With DFT-HSE06, we obtain for Bi on Si's site next to a vacancy of Si in diamond cubic Si (Fd-3m) (in its lowest form at each charge) (remark: the spin is unsure; it may have changed its form) a change in formation energy at -2% biaxial strain in the (001) plane in the most favourable orientation (charge 0) of -414 meV.